Simulation summary

Br3 Ge2 I3 Tl2 (space group Cm); DFT (PBEsol); mean bond length between the Tl site and its 12 nearest neighbours 4.006 Å